Compound; Space group; System; Functional; Remark; Result
Fr₂AsCl₅; I4mm, No. 107; (001) in-plane biaxial strain of +1.5%, no out-of-plane cell relaxation; PBEsol; -; "lowest optical phonon at the zone centre (negative if imaginary) 27.62 cm⁻¹; mean electronic relative permittivity 2.928; long-wavelength refractive index (mean over directions) 1.711"
SiGe₄C; P3m1, No. 156; at 4.5 gigapascals; PBEsol; -; lowest optical phonon at the zone centre (negative if imaginary) 57.03 cm⁻¹
InIrZrMg; F4̄3m, No. 216; under uniaxial strain of -1.5% in the [110] direction; PBEsol; -; lowest optical phonon at the zone centre (negative if imaginary) 128.9 cm⁻¹
SnHf₂N MAX phase; P6₃/mmc, No. 194; -; SevenNet-0 (machine-learned potential); -; lowest optical phonon at the zone centre (negative if imaginary) 34.34 cm⁻¹
Mo₂MgS₄; Fd3̄m, No. 227; -; PBEsol; -; lowest optical phonon at the zone centre (negative if imaginary) -389.1 cm⁻¹
TiS₂ (titanium disulfide); P6₃mc, No. 186; +0.8% biaxial strain parallel to (0001); rVV10; -; lowest optical phonon at the zone centre (negative if imaginary) 24.51 cm⁻¹
Mo₅V; Cmmm, No. 65; -; PET-OMat-S (machine-learned potential); -; lowest optical phonon at the zone centre (negative if imaginary) 165.8 cm⁻¹
LaCaSbTe; R3m, No. 160; -; LDA; -; lowest optical phonon at the zone centre (negative if imaginary) 95.35 cm⁻¹
PbAgF₆; P1̄, No. 2; -; HSE06; -; lowest optical phonon at the zone centre (negative if imaginary) 23.54 cm⁻¹
Th₂NiMgN₄; Pmm2, No. 25; under +4.5% shear between [001] and [100]; r2SCAN; -; lowest optical phonon at the zone centre (negative if imaginary) 55.52 cm⁻¹
SnSiP2; I-42d; on the lattice of ZnSiP2; PET-MAD-S 1.6 (machine-learned potential); -; lowest optical phonon at the zone centre (negative if imaginary) -120.7 cm⁻¹
ordered AlP₀.₅As₀.₅; C2/m, No. 12; -; r2SCAN; -; "lowest optical phonon at the zone centre (negative if imaginary) 70.29 cm⁻¹; mean lattice thermal conductivity at 300 K 33.85 W/(m K); mean lattice thermal conductivity at 300 K with a single isotope of each element 33.85 W/(m K)"
Zn₃AuCa; I4mm, No. 107; -; PBEsol; -; lowest optical phonon at the zone centre (negative if imaginary) 69.68 cm⁻¹
Ca2Rh2Mg; Immm; -; r2SCAN; -; lowest optical phonon at the zone centre (negative if imaginary) 76.66 cm⁻¹
ordered Cd₀.₅Zn₀.₅S; R3m, No. 160; -; PBEsol; -; "lowest optical phonon at the zone centre (negative if imaginary) 35.02 cm⁻¹; lattice thermal conductivity across the c axis at 300 K 8.318 W/(m K)"
Sn₃TeSe₅; R3, No. 146; -; rVV10; doubtful: it relaxed to a cell whose proportions differ from the given one's by over 8%; lowest optical phonon at the zone centre (negative if imaginary) 49.08 cm⁻¹
Ta2MnVPt4; Cmmm; -; r2SCAN; -; lowest optical phonon at the zone centre (negative if imaginary) 93.12 cm⁻¹
ordered Hf₀.₅Ti₀.₅IrAgGa; P4̄m2, No. 115; -; PBEsol; -; lowest optical phonon at the zone centre (negative if imaginary) 60.41 cm⁻¹
CrB-type calcium monosilicide; Cmcm, No. 63; under uniaxial strain of -1% in the [100] direction; HSE06; -; lowest optical phonon at the zone centre (negative if imaginary) 145.8 cm⁻¹
ZrYF₆; Fm3̄m, No. 225; using the ScZrF₆ cell parameters; SevenNet-0 (machine-learned potential); -; lowest optical phonon at the zone centre (negative if imaginary) -110.5 cm⁻¹
BaMgAu2Zn; I-4m2; -; PBEsol; -; "lowest optical phonon at the zone centre (negative if imaginary) 64.18 cm⁻¹; resistivity from phonons at 300 K (in the basal plane) 14.46 μΩ cm; resistivity from phonons at 300 K (along c) 24.89 μΩ cm; electron-phonon coupling constant λ 0.324; electrons' mean free path at 300 K 10.10 nm"
Pd₃Pt₂; I4/mmm, No. 139; +1% biaxial strain parallel to (110); EAM (force field); -; lowest optical phonon at the zone centre (negative if imaginary) 59.67 cm⁻¹
IrRuMoMg; F4̄3m, No. 216; -; r2SCAN; -; lowest optical phonon at the zone centre (negative if imaginary) 134.7 cm⁻¹
TiMo3Si2C6; P3m1; -0.75% uniaxial strain along [0001]; r2SCAN; -; lowest optical phonon at the zone centre (negative if imaginary) 50.83 cm⁻¹
ScAlN2; P-4m2; -; r2SCAN; -; "lowest optical phonon at the zone centre (negative if imaginary) 279.7 cm⁻¹; mean lattice thermal conductivity at 300 K 92.55 W/(m K); lattice thermal conductivity across the c axis at 300 K 105.8 W/(m K); lattice thermal conductivity along the c axis at 300 K 66.14 W/(m K); mean lattice thermal conductivity at 300 K with a single isotope of each element 92.62 W/(m K)"
AlMnW; I4mm, No. 107; using the CrMnAl cell parameters; PBEsol; -; lowest optical phonon at the zone centre (negative if imaginary) 273.2 cm⁻¹
AuPdTi; I4mm, No. 107; -; HSEsol; -; lowest optical phonon at the zone centre (negative if imaginary) 142.1 cm⁻¹
Nb₂FePb₃O₉; P3̄m1, No. 164; -; PBEsol; -; lowest optical phonon at the zone centre (negative if imaginary) -78.53 cm⁻¹
ordered Mg₀.₅Zn₀.₅S₀.₅Se₀.₅; R3m, No. 160; +1.5% biaxial strain parallel to (101̄0); r2SCAN; -; "lowest optical phonon at the zone centre (negative if imaginary) 41.77 cm⁻¹; mean electronic relative permittivity 4.922; long-wavelength refractive index (mean over directions) 2.219"
Rb3PSe4; I-43m; -; PBEsol; -; "lowest optical phonon at the zone centre (negative if imaginary) 43.46 cm⁻¹; mean electronic relative permittivity 4.178; long-wavelength refractive index (mean over directions) 2.044; birefringence (extraordinary less ordinary index) 0.000"
PtMn₃N antiperovskite; -; using the Mn₃CuN cell parameters; MACE-MPA-0 (machine-learned potential); -; lowest optical phonon at the zone centre (negative if imaginary) 144.2 cm⁻¹
LiInS₂ (lithium thioindate); R3̄m, No. 166; -; MACE-MPA-0 (machine-learned potential); -; lowest optical phonon at the zone centre (negative if imaginary) 138.3 cm⁻¹